First-principles data

Q: What does PBEsol on HSE06 geometries give for a Ni substitutional on Y in cubic Y2O3 (charge 0, spin 1/2, on the Y site with 6 O at a mean 2.28 Å, about Ci symmetry, nucleus: O with 3 Y at 2.20 to 2.25 Å and 1 Ni at 2.33 Å, 2.33 Å from the atom with the most spin, mean of 2 alike)?
A: The isotropic ¹⁷O hyperfine coupling a is -35.8 MHz, the axial ¹⁷O hyperfine coupling b (A∥ = a + 2b) is -16.8 MHz, the quadrupole coupling eQVzz/h of ¹⁷O is -3.05 MHz and the net spin on the atom (in its Voronoi cell) is 0.110 electrons.

Q: What does PBEsol on HSE06 geometries give for an O monovacancy adjacent to a Sc substitutional on Hf in HfO2 in Pca2_1 (charge +2, spin 1/2, on the O site with 3 Hf at a mean 2.10 Å, about C1 symmetry, nucleus: O with 4 Hf at 2.14 to 2.21 Å, 2.69 Å from the atom with the most spin) (remark: the electron may be partly the host's own)?
A: The isotropic ¹⁷O hyperfine coupling a is 0.20 MHz, the axial ¹⁷O hyperfine coupling b (A∥ = a + 2b) is -3.25 MHz, the quadrupole coupling eQVzz/h of ¹⁷O is -1.68 MHz and the net spin on the atom (in its Voronoi cell) is 0.018 electrons.

Task: estimate the DD-PBE0 on HSE06 geometries result for B on Mg's site next to F on O's site in MgO in Fm-3m (charge +1, spin 1/2, about Cs symmetry, nucleus: O with 1 B at 1.51 Å and 5 Mg at 2.09 to 2.46 Å, 1.51 Å from the atom with the most spin).
Answer: isotropic ¹⁷O hyperfine coupling a -46.1 MHz, axial ¹⁷O hyperfine coupling b (A∥ = a + 2b) -5.59 MHz, quadrupole coupling eQVzz/h of ¹⁷O -4.36 MHz and net spin on the atom (in its Voronoi cell) 0.037 electrons

Task: estimate the r²SCAN on HSE06 geometries result for an Au substitutional on Al in corundum (Al2O3) (charge -1, spin 1/2, about C1 symmetry, nucleus: O with 3 Al at 1.77 to 1.88 Å and 1 Au at 2.15 Å, 2.15 Å from the atom with the most spin) (remark: in a test radical the isotropic part was over 25% off the all-electron value).
Answer: isotropic ¹⁷O hyperfine coupling a 6.84 MHz and axial ¹⁷O hyperfine coupling b (A∥ = a + 2b) 1.23 MHz